DFT results

## Ge(100)-(2×1), with one H on each dimer atom, band of the symmetric C-H stretch of CH2 bonded to C and N (2 modes per cell) at the reacting site after the step Ge-H* + Hf(NEtMe)4 → Ge-Hf(NEtMe)3* + HNEtMe, 1.3 nm² cell
r²SCAN+rVV10 results
remark: the product may have lower forms
harmonic freq. (intensity-weighted avg.): 2924 cm⁻¹
band position with Morse anharmonic correction: 2785 cm⁻¹
ν̃_harm with H replaced by ²H: 2126 cm⁻¹

## dimerized Si(100)-(2×1) slab with one Si–NH₂ and one Si–H bond per dimer (all Si–NH₂ on the same side of the row), band of the antisymmetric Si-C stretch of CH3 bonded to Si (mixed with the rock of CH3 bonded to Si; 2 modes per cell) at the reacting site after the step N-H* + SiMe3(NMe2) → N-SiMe3* + HNMe2, 1.2 nm² surface cell
r²SCAN+rVV10 results
remark: the product may have lower forms
harmonic freq. (intensity-weighted avg.): 691 cm⁻¹
ν̃_harm with H replaced by ²H: 566 cm⁻¹

## gaseous PbO2⁻, doublet, anion of: lead dioxide
ωB97X-D3(BJ) results
ω_harm (mode 1 of 3, numbered by increasing wavenumber): 128 cm⁻¹
ω_harm (mode 2 of 3, numbered by increasing wavenumber): 368 cm⁻¹
ω_harm (mode 3 of 3, numbered by increasing wavenumber): 706 cm⁻¹

## monoclinic IGZO (InGaZnO₄) (space group P2/m, no. 10), Hᵢ-Oᵢ associate, Ga and Zn ordered in rows, charge +1, C1 symmetry, local vibrational mode: the 4th highest of 4, a bend or wag of H across its bond to O
r2SCAN results
harmonic wavenumber ν̃: 962 cm⁻¹
wavenumber ν̃ in the harmonic approximation for ²H on the defect's H site: 721 cm⁻¹
harmonic vibrational frequency with ¹⁸O substituted for ¹⁶O at the defect O atom: 952 cm⁻¹

## m-hafnium oxide, point defect Bᵢ, charge +3, C1 symmetry, local vibrational mode: the highest of 3
RPBE at r²SCAN's lattice results
remark: its lab check passed, but had no case like this; the structure may be metastable in r2SCAN
harmonic wavenumber ν̃: 1083 cm⁻¹

## GaN(0001), with OH on three in four of the top Ga atoms and H2O on the rest, band of the O-H stretch of OH bonded to Ga (3 modes per cell), 1.0 nm² cell
rev-vdW-DF2 results
remark: the slab has an unscreened polarization field
harmonic freq. (intensity-weighted avg.): 3632 cm⁻¹

## alpha-quartz SiO2 (space group P3221), Al on Si's site next to C on Si's site, charge 0, C1 symmetry, local vibrational mode: the highest of 2, mainly a stretch of O-C
r2SCAN results
remark: its lab check passed, but had no case like this
harmonic wavenumber ν̃: 1635 cm⁻¹
vibrational frequency in the harmonic approximation with the defect's C labelled as ¹³C rather than ¹²C: 1593 cm⁻¹
harmonic vibrational frequency with ¹⁸O substituted for ¹⁶O at an O site 1.24 Å from the defect C atom: 1609 cm⁻¹

## cuprite cuprous oxide, Hᵢ-Hᵢ associate, charge 0, C1 symmetry, local vibrational mode: the 3rd highest of 6 found about its light atoms
PBEsol at r²SCAN's lattice results
remark: the structure may be metastable in r2SCAN; the defect has a further local mode, which wasn't calculated
harmonic wavenumber ν̃: 1218 cm⁻¹